[HSE06] wurtzite AlN, Be(Al)–Mg(Al) complex, charge -1, spin 1/2, about Cs symmetry, nucleus: Al with 4 N at 1.87 to 1.92 Å, 2.79 Å from the atom with the most spin (remark: the isotropic part lacks core polarization): ²⁷Al isotropic hyperfine coupling constant = 2.92 MHz, axial part b of the aluminum-27 hyperfine interaction (A∥ = A_iso + 2b) = 0.36 MHz
[PBEsol on HSE06 geometries] alpha-Al2O3, La(Al)–Y(Al) complex, charge -1, spin 1/2, about C1 symmetry, nucleus: Al with 6 O at 1.80 to 1.99 Å, 4.72 Å from the atom with the most spin (remark: the isotropic part lacks core polarization): ²⁷Al isotropic hyperfine coupling constant = 67.0 MHz, axial part b of the aluminum-27 hyperfine interaction (A∥ = A_iso + 2b) = 1.20 MHz